{"formula": "Mn4As6S3", "sg": "R3m", "xc": "DFT-PBEsol", "remark": "doubtful: the average over energy may be far from the value at the Fermi level itself, and can even change the other way", "N(E) within ~0.4 eV of E_F [states/eV per atom]": 0.327}
{"formula": "La3IrPt", "sg": "C2/m", "case": "(110) surface, 8.2 Å film", "xc": "optPBE-vdW", "work function [eV]": 3.07}
{"formula": "PdPb2", "case": "(100) film, about 14 Å thick, with In for the outermost Pb", "xc": "DFT-PBEsol", "N(E) within ~0.2 eV of E_F [states/eV per atom]": 0.577}
{"formula": "HfGe2", "sg": "Cmcm", "case": "(110) surface, 14.7 Å film", "xc": "DFT-HSE06", "theoretical band-gap energy [eV]": 0.00, "experiment": "bulk HfGe2 (Cmcm): band gap = 0 eV (a metal, no gap)"}
{"formula": "WSe3", "sg": "Cmcm", "xc": "GFN1-xTB (tight binding)", "average volume per atom [Å³ per atom]": 22.6}
{"formula": "Sn6Ge2Te3Se5", "sg": "I4/mmm", "xc": "PET-OMAD-S (machine-learned potential)", "formation energy from the elements [eV/atom]": -0.31}
{"formula": "AuPt(100)", "sg": "Cmmm, #65", "case": "6.9 Å thick film", "xc": "PET-MAD-S 1.6 (machine-learned potential)", "surface energy γ [J m-2]": 1.87}
{"formula": "ZnLiBO3", "sg": "P-1, #2", "case": "Ge replacing B (site 2 of 2), site fraction 1/8", "xc": "DFT-PBEsol", "theoretical largest energy gap near the Fermi level [eV]": 1.521, "theoretical gap between the highest occupied and lowest unoccupied levels [eV]": 0.633}
{"formula": "Pd4Ni4PtFeMn2", "sg": "P1, #1", "xc": "DFT-HSE06", "N(E) within ~0.4 eV of E_F [states/eV per atom]": 0.283, "electron spin polarization in an energy window around E_F [%]": -16.21, "maximum atom-resolved spin moment [μ_B]": 4.288}
{"formula": "CuPt5Co4", "sg": "P4/mmm, #123", "case": "Fe replacing Co (site 2 of 2), doped with 12.5% iron", "xc": "DFT-PBEsol", "N(E) within ~0.4 eV of E_F [states/eV per atom]": 1.007, "electron spin polarization in an energy window around E_F [%]": -44.99, "M_tot per cell [μ_B]": 19.18, "maximum atom-resolved spin moment [μ_B]": 2.995}
{"formula": "2H-silicon carbide", "sg": "P63mc, #186", "xc": "TPSS", "median of the optical transition energies [eV]": 7.338}
{"formula": "V2Nb3HfN6", "sg": "P3m1, #156", "case": "neutral vacancy on the N sublattice (site 1 of 6), 48-atom host supercell", "xc": "DFT (LDA)", "N(E) within ~0.4 eV of E_F [states/eV per atom]": 0.407}